DFT results

formula  space group  theory  result
monoclinic Hf2ZrTaTi8  C2/m  SevenNet-l3i5 (machine-learned potential)  transverse elastic wave velocity in the polycrystal 1.610 km s⁻¹; Debye temperature (elastic) 204.8 K
hexagonal ScHf5  P-62m  r²SCAN  room-temperature resistivity 37.5 μΩ cm